First-principles data

Within PBE, Na₅Sb₅P₆H₂ (space group No. 8) is found to have a min. Na–1NN distance of 2.443 Å and a longest Na–X distance (X = first-shell neighbor) of 3.770 Å. Within HSE06, an ultrathin sheet of Sb₂S₃ is found to have a computed E_gap of 1.79 eV. Within PBEsol, AuAg₃In (space group No. 160) ((0001) in-plane biaxial strain of +1.5%) is found to have a volume of 18.2 Å³/atom. Ca2FeB2O6 (space group P21/c) was studied in PBE+U, where its enthalpy of formation equals -2.92 eV/atom. Within PBE, SrGeO₃ (space group No. 155) is found to have an enthalpy of formation of -1.94 eV/atom. Within PBEsol, AgInSn (space group No. 216) is found to have an enthalpy of formation of 0.12 eV/atom. LiBiO₃ (space group No. 167) was studied in AM05, where its me* equals 0.57 m0. Within r2SCAN, EuGe2-type BaSi₂ is found to have a density of electronic states g(E) within roughly 0.2 eV on either side of the Fermi level of 0.337 states/eV per atom. Within HSE03, Ca₂HfZrO₆ (space group No. 123) is found to have a computed minimum direct band gap of 5.188 eV. ScInO₃ (space group No. 161) ((0001) in-plane biaxial strain of -1%) was studied in PET-OMAD-S (machine-learned potential), where its volume equals 12.1 Å³/atom. Y6TaNbO14 (space group C2/m) (-1.5% biaxial strain in the (010) plane) was studied in PBE (remark: doubtful), where its me* equals 2.52 m0. Ta₂W₃ (space group No. 69) ((010) in-plane biaxial strain of +1.2%) was studied in SevenNet-0 (machine-learned potential), where its E_strain equals 3.062 meV per atom and its avg. in-plane stress (+ = tension) equals 2.394 GPa. TiNbO₄ (space group No. 115) (at 3 GPa) was studied in PBEsol, where its density of electronic states g(E) within roughly 0.2 eV on either side of the Fermi level equals 0.706 states/eV per atom, its spin polarization near the Fermi level equals 83.68 % and its maximum local spin moment equals 0.350 μB. Within PBE+U, Cs₄Mg₃MnF₁₂ (space group No. 166) is found to have an enthalpy of formation of -3.39 eV/atom. TaCrN₂ (space group No. 123) ((001) in-plane biaxial strain of +1.5%) was studied in HSE06, where its magnetization M equals 0.72 μB/atom. Within PBEsol, HfSiC₂ (space group No. 160) is found to have a lattice parameter along the a axis of 3.279 Å, a c of 16.69 Å, a crystallographic density Dx of 7.392 g/cm³ and an average nearest-neighbour interatomic distance of 1.963 Å. Within PBEsol, Rb2Cu2SeTe (space group P4mm) (remark: without LO-TO splitting) is found to have a highest Γ-point phonon frequency of 147 cm^-1. MgSnO3 (space group C2/m) was studied in PBE, where its enthalpy of formation equals -2.04 eV/atom. La₂YAlO₆ (space group No. 148) was studied in SevenNet-l3i5 (machine-learned potential) (remark: without LO-TO splitting), where its highest Γ-point phonon frequency equals 661 cm^-1. Within PBEsol, ScCoSi (space group No. 62) (ε_[100] = -2.25%, uniaxial) (remark: doubtful: the average over energy may be far from the value at the Fermi level itself, and can even change the other way) is found to have a density of electronic states g(E) within roughly 0.4 eV on either side of the Fermi level of 0.543 states/eV per atom. Within SevenNet-0 (machine-learned potential), PbTi2SnO6 (space group Fm-3m) is found to have a polycrystalline shear modulus in the Voigt-Reuss-Hill approximation of 82.49 GPa, a VRH-averaged elastic modulus E of 213.2 GPa, a stiffness matrix element C11 of 282.9 GPa, a stiffness matrix element C12 of 115.6 GPa and a stiffness matrix element C44 of 81.73 GPa. Within r2SCAN, TiSnO (space group No. 156) (remark: doubtful: it includes the strain energy of another functional's geometry) is found to have an enthalpy of formation of -1.59 eV/atom. Mg₅CdO₆ (space group No. 12) was studied in MACE-MPA-0 (machine-learned potential), where its enthalpy of formation equals -2.50 eV/atom. Mg₂Ni₃P (space group No. 166) (ε_[0001] = +1.5%, uniaxial) was studied in PBEsol, where its volume equals 12.6 Å³/atom.